{"compound": "initially bare W(110), then modified (added H: 1.2 per nm²)", "system": "recoil ejection of W from the surface, kick along the outward normal to the W atom, which has 10 W-W and 1 W-H bonds to the surface and lies 1.10 Å below the highest atom, 0.85 nm² cell at 0 K, one trajectory after a recoil of 11.1 eV", "method": "r2SCAN molecular dynamics", "W rise (t = 164.27 fs) [Å]": 3.52, "W rise (t = 211.48 fs) [Å]": 4.01, "W rise (t = 267.52 fs) [Å]": 4.50}